Calculated properties

DD-r²SCAN run on hexagonal La2O3 (#164), F on the O site (FO), in its lowest form at each charge (remark: not checked against measurements) finished: relaxation volume at charge +1, Fermi level at the top of the valence band = 2.3 Å3, relaxation volume at charge +1, Fermi level at the bottom of the conduction band = 2.8 Å3, strain derivative of the defect formation energy, dE_f/dε, for biaxial tension in the (001) plane, q = +1, EF at the VBM = -32 meV/%, strain coefficient of the formation energy for uniaxial stress along [100], tension positive, charge state q = +1, EF = VBM = -6 meV/%
r2SCAN meta-GGA run on amorphous InGaZnO4, O atom (bonded to 2 In, 1 Ga and 1 Zn; 2.73 Å from the defect) at an O vacancy (charge 0; the missing O was bonded to 1 In, 2 Ga and 1 Zn; nearest metals Ga at 1.5 Å, Ga at 1.7 Å, Zn at 2.2 Å, In at 2.4 Å and Ga at 3.5 Å) (remark: such values missed their lab check; a learned potential made the glass) finished: ¹⁷O C_Q = -1.85 MHz, ηQ = 0.54
CCSD(T)//PBE0-D3(BJ) run on gas-phase reaction Si(OMe)3(OtBu) → Si(OH)(OMe)3 + Me2C=CH2 (remark: not checked against measurements) finished: reaction enthalpy at 298 K = 60.5 kJ mol⁻¹
ωB97X-D3(BJ) run on saddle point for the gas-phase SiBr4 + Si2H6 → SiH3SiBr3 + SiH3Br silylation reaction, singlet path finished: abs(ν_imag) = 267 cm-1, d(Si–Si) of the additional bond between the reactants = 2.85 Å, Si–Si Mayer bond order (additional bond between the reactants) = 0.28, Hirshfeld charge of the first reactant fragment = -0.16 e